First-principles data

B2GP-PLYP-D3(BJ)//ωB97X-D3(BJ) gives the gas-phase dissociative ionization e⁻ + InCl(OtBu) → InCl + OtBu⁺ (rearranged) + 2 e⁻ (remark: not checked against measurements) an Eth (thermochemical, 0 K) of 7.01 eV.
r²SCAN predicts that a Ga atom (neighbours O at 1.91, 1.93, 2.00 and 2.10 Å; H at 1.57 Å; nearest metal Ga at 3.09 Å; 1.57 Å from the defect) at an O vacancy holding one H (charge -1; as H on metal; the missing O was bonded to 1 In and 2 Ga; nearest metals Ga at 1.9 Å, In at 2.0 Å, Ga at 2.4 Å, Ga at 3.4 Å and Ga at 3.6 Å) in amorphous In-Ga oxide (In:Ga = 1:5) (remark: such values missed their lab check; a learned potential made the glass; metals trap two of the electrons, and in HSE06 such forms are almost never as stable as charge +1; the sign means little, as η is near 1) has a ⁷¹Ga QCC (C_Q) of -20.4 MHz and an electric-field-gradient (EFG) asymmetry η of 0.92.
ωB97M-V//r2SCAN+rVV10 predicts that Mo(CO)6 adsorbed on a full inhibitor layer of (dimethylamino)trimethylsilane (bound by SiMe3(NMe2) + H* → SiC3H9* + C2H7N; 2.8 per nm²), less one molecule per cell, on a-SiO2 (4.1 OH/nm²) (1.45 nm² cell) (remark: not checked against measurements; one patch of a glass that a learned potential made; the slab has a lower form) has an E_ads of the molecule (negative = bound) of -0.66 eV.
PBE0-D3(BJ)//ωB97X-D3(BJ) predicts that the gas-phase dissociative electron attachment e⁻ + NbF2Cl → NbF2 + Cl⁻ (remark: not checked against measurements) has an Eth (thermochemical, 0 K) of 0.85 eV.
ωB97M-V//ωB97X-D3(BJ) gives gaseous MgHCl (name: chlorohydridomagnesium) a ΔE_relax (cation, neutral geometry → cation geometry) of -0.46 eV.
harmonic transition-state theory on optB88-vdW//rev-vdW-DF2 predicts that the reaction MoCp2* + H* → Mo(Cp)* + CpH* on Si-terminated tetragonal MoSi2(112) (remark: the same calculation in rev-vdW-DF2 missed its lab check on barriers; the surface itself rearranges; the saddle is only one stage's, and another may be higher; DFT didn't follow the whole path) has a log₁₀(k1/s⁻¹), forward step, per site with θ = 1 for each adsorbed reactant, T = 200 °C of -0.8, a log₁₀(k1/s⁻¹), forward step, per site with θ = 1 for each adsorbed reactant, T = 300 °C of 1.5, a log₁₀(k1/s⁻¹), forward step, per site with θ = 1 for each adsorbed reactant, T = 400 °C of 3.2 and a log10 of the reverse rate coefficient in s⁻¹ per surface site at 300 °C, for unit coverages of the reacting species of -14.3.
B3LYP-D4/C-PCM gives the transition state in the aqueous cleavage of the Si-C bond of Si(CH3)2(OH)-CH3 (a cluster model of a low-k organosilicate) by F⁻ (3 further explicit waters, etchant at 1 mol/L, direct path with no adduct; at this point: Si-F forms, Si-C breaks and H transfer) a Si(central)–C(leaving) bond length of 2.529 angstrom, a magnitude of the imaginary wavenumber of 975 cm^-1, a Si···F distance for the bond being formed of 1.726 angstrom and an entering group–reaction centre–leaving group angle of 169 degrees.
PBE0-D3(BJ)//ωB97X-D3(BJ) gives the gas-phase dissociative electron attachment e⁻ + BMe2(NHMe) → BMe2 + NHMe⁻ (remark: not checked against measurements) an Eth (thermochemical, 0 K) of 5.13 eV.
r2SCAN+rVV10 predicts that a vacuum-separated Hf0.5Zr0.5O2 (001) slab containing 12 cation planes and constructed from the non-centrosymmetric orthorhombic structure (space group Pca2_1) (polar axis c, Hf and Zr in alternate planes, 1×2 cell, with 1 × (O²⁻ added on the positive face and O²⁻ taken off on the negative face) per 53 Å² cell) (remark: not checked against measurements) has a cation-plane spacing d(1–2), numbered inwards from the face at the positive end of the polarisation of 2.562 angstrom, a cation-plane spacing d(2–3), numbered inwards from the face at the positive end of the polarisation of 2.498 angstrom, a cation-plane spacing d(3–4), numbered inwards from the face at the positive end of the polarisation of 2.503 angstrom, a cation-plane spacing d(4–5), numbered inwards from the face at the positive end of the polarisation of 2.525 angstrom, a cation-plane spacing d(5–6), numbered inwards from the face at the positive end of the polarisation of 2.525 angstrom and a cation-plane spacing d(6–7), numbered inwards from the face at the positive end of the polarisation of 2.527 angstrom.
one-shot HSE06 on r2SCAN+rVV10 orbitals and geometries gives a vacuum-separated ZrO2 (001) slab containing 8 cation planes and constructed from the non-centrosymmetric orthorhombic structure (space group Pca2_1) (polar axis c, with 2 H2O taken up on each face per 27 Å² cell, faces named by its polarization as cut) (remark: not checked against measurements) a bulk energy difference ΔE, parent phase minus monoclinic (P21/c) phase of 62.4 meV per cation.
HSE06 gives AuInLi2 [F-43m, #216] (r2SCAN structure) a vF (Fermi-surface average) of 12.7 ×10⁵ m/s.
rev-vdW-DF2 gives CH3CO* dissociation into CH3* and CO* on Pt(111) a dTS(C–C) of the breaking bond of 1.96 angstrom, a magnitude of the TS imaginary frequency with the slab atoms held fixed of 658 cm^-1, a net charge on the adsorbate at the saddle point (Bader partitioning) of -0.01 e and a zero-point energy correction to the forward activation energy of -0.11 eV.
ωB97M-V/SMD//B3LYP-D4 predicts that the first intermediate in the aqueous cleavage of the Si-Si bond of Si(SiH3)2(OH)-SiH3 (a cluster model of silicon) by water (4 further explicit waters, in pure water, associative path; at this point: adduct) has a Si-Si Wiberg bond order (bond to the leaving group) of 0.92, an intrinsic atomic orbital partial charge on the central silicon atom of 0.74 e and an IAO-derived partial atomic charge on the Si being displaced of 0.30 e.
LDA predicts that zinc blende AlN with Ca on 8.33% of the cation sites and Si on 8.33% of the cation sites (stress-free, one quasi-random Al40Ca4Si4N48 cell) (remark: not checked against measurements) has a unit-cell edge length a of 4.390 angstrom.
PBE0-D3(BJ)//ωB97X-D3(BJ) predicts that the reaction TeH(SiH3)(g) → TeH(g) + SiH3(g) (remark: not checked against measurements) has a bond dissociation energy D_0 of 2.63 eV.
HSE06 on r2SCAN geometries (VASP) predicts that interstitial Cu at the intrinsic stacking fault on (111) in InP [F-43m] (charge +1, relative to its lowest site in the bulk on the polar fault's lower-energy side) (remark: not checked against measurements; uncertain by about 0.005 eV from the potential step across the fault) has a site energy E_site for a position adjacent to 3 P and offset 0.4 Å from the middle of the fault toward the anion-polar face of 0.023 eV.